Computed values

## CaLaRh2Sn4 (P-1)
AM05 results
calculated VBM–CBM gap: 0.00 eV

## RbLi2F3 (1 0 0) surface (Immm), d_slab = 9.6 Å
HSE06 results
calculated VBM–CBM gap: 7.50 eV

## TaMoSe4 (Pmma), nanosheet, 1L nanosheet
rVV10 results
calculated VBM–CBM gap: 0.00 eV

## Mg3S2Se (Immm), (100) surface, 5.6 Å film
r2SCAN+SOC results
calculated VBM–CBM gap: 1.09 eV

## Ba2TlPCl2 (11-20) surface (P-6m2), d_slab = 8.9 Å
PBE0@PBE results
calculated VBM–CBM gap: 1.90 eV

## MgYAuCu, slab model of the (110) surface, roughly 7 Å in thickness, outermost Au sites occupied by Li
HSE06 results
calculated VBM–CBM gap: 0.00 eV

## CoSn, slab model of the (10-10) surface, thickness ≈ 10 Å
PBEsol results
calculated VBM–CBM gap: 0.00 eV

## InAl2P3 (Cc)
HISS results
calculated VBM–CBM gap: 2.61 eV

## Pd2Ni (0 1 0) surface (Immm), d_slab = 9.2 Å
SOGGA results
calculated VBM–CBM gap: 0.00 eV

## MoReSe4 (Pmmn), nanosheet, 2 ML
HISS results
calculated VBM–CBM gap: 0.00 eV

## Mg2ZnO3 (P2/m)
HSE06 results
calculated VBM–CBM gap: 4.48 eV

## Hf8Sn (I4/mmm), (101) surface, 7.8 Å film
HISS results
calculated VBM–CBM gap: 0.00 eV

## CdHg3BeSTe4 (Pm)
HSE06 results
calculated VBM–CBM gap: 0.34 eV

## SrRhCoAs2 (I-4m2)
HSE12 results
calculated VBM–CBM gap: 0.00 eV

## PdNi2Al3 (1 0 1) surface (P4/mmm), d_slab = 11.1 Å
r2SCAN-L results
calculated VBM–CBM gap: 0.00 eV

## CaPt2AlGe (1 0 0) surface (P4/nmm), d_slab = 6.1 Å
HSE06 results
calculated VBM–CBM gap: 0.00 eV